Calculated properties

transition-state theory on rev-vdW-DF2//r2SCAN+rVV10 gives the reaction O-H* + Hf(NMe2)4 → O-Hf(NMe2)3* + HNMe2 (Hf(NMe2)4 = tetrakis(dimethylamido)hafnium) at a full inhibitor layer of dichlorodimethylsilane (bound by SiMe2Cl2 + H* → SiC2H6Cl* + HCl; 3.3 per nm²), less one molecule per cell, on amorphous HfO2 film surface with an areal OH density of 6.7/nm² (in-plane cell area 1.19 nm², pressure of the gas 10 Pa) (remark: not checked against measurements; one patch of a glass that a learned potential made; the top may be a constrained point on the way into the layer; with estimated vibrations) a Arrhenius activation energy of the reaction from the adsorbed state (250 °C) of 0.49 eV, a log10 of the rate constant of the reaction from the adsorbed state in s⁻¹ (250 °C) of 4.0, a log10 of the reverse rate constant in s⁻¹ (250 °C) of 7.5 and a log10 of the reaction probability per collision (250 °C) of -10.4.
optB88-vdW//r2SCAN+rVV10 gives the reaction [C11H19O2]* + Mo(CO)6 → [C11H19O2]Mo(CO)5* + CO at a full inhibitor layer of 2,2,6,6-tetramethyl-3,5-heptanedione (enol) (bound by Hthd → C11H19O2* + ½ H2; 1.7 per nm²) on bare TiN(100) slab (1.78 nm² periodic slab model) (remark: not checked against measurements) a reaction energy (from the separated reactants to the separated products) of 1.29 eV.